Q: What does MS-PBEl give for ZrFe4Si2 (space group P42/mnm, no. 136)?
A: The net spin moment is 1.1 μB/atom.

Q: What does HSE06 hybrid DFT give for a (001) surface slab of IrPt (about 8 Å thick, with cobalt in place of the outermost iridium)?
A: The net spin moment is 1.0 μB/atom.